Experiment gives In2Te3 (F-43m) a smallest direct gap of 1.14 eV (298 K). When monoclinic indium telluride (In₂Te₃) (space group C2/m, monoclinic) is calculated with r²SCAN+D3(BJ), the theoretical minimum direct energy gap is 1.071 eV.
We ran TM on the (112̄0) rhombohedral As₂Ga₅N₂Sb surface (space group R3m, rhombohedral) (3.7 Å thick layer) and found that its CBM depth below vacuum is 3.60 eV.
We ran BEEF-vdW on the (010) surface of BaLaCuS3 (space group P21/m) (4.1 Å film) and found that its valence band maximum below the vacuum level is 4.44 eV.
When a (010) slab of orthorhombic niobium ruthenium phosphide (NbRuP) (space group Pnma, orthorhombic) (5.6 Å thick layer) is calculated with DFT (r2SCAN), the mean nearest-neighbour distance is 2.395 angstrom, the film thickness (nucleus to nucleus) is 3.842 angstrom and the shortest interatomic distance d_min is 2.215 angstrom.
When a (010) slab of orthorhombic magnesium mercury sulfide (Mg₂HgS₃) (space group Fdd2, orthorhombic) (18.2 Å thick layer) is calculated with PBEsol+D3, the CBM depth below vacuum is 4.30 eV.
We ran DFT (LDA) on BaNiPdP4 (space group I-4m2) (remark: doubtful) and found that its average DOS within approximately ±0.4 eV of the Fermi level is 0.352 states/eV per atom.
We ran r²SCAN+SOC on a (100) slab of tetragonal calcium rhodium gallium silicide (CaRh₂GaSi) (space group P4/nmm, tetragonal) (4.1 Å thick layer) and found that its surface energy γ is 1.41 J/m2.
We ran HSE06+D3(BJ) on Ti substituting for Ta (site 2 of 2) in 4Hb-TaSe2 (space group P63/mmc) (1 in 12) (remark: doubtful: the run may have ended in a false, metastable or unconverged electronic or spin state) and found that its total spin magnetic moment of the cell is 0.035 μB and its maximum atom-resolved spin moment is 0.008 μB.
We ran r²SCAN+D3(BJ)-ATM on a (110) slab of monoclinic lanthanum silver oxide (La₃AgO₆) (space group P2/m, monoclinic) (12.7 Å thick layer) and found that its valence band maximum below the vacuum level is 5.58 eV.
When Zn substituting for Te in hexagonal GaTe (space group P63/mmc) (1 in 16) is calculated with r²SCAN+D3(BJ), the substitutional energy is 2.66 eV.
We ran HSE12s on tetragonal intermetallic MnCrPt₆ (space group P4/mmm, tetragonal) and found that its net spin moment is 1.11 μ_B/atom.
When tetragonal AgAlFeGaRh₄ (space group I4̄m2, tetragonal) is calculated with MS1, the net spin moment is 0.59 μ_B/atom.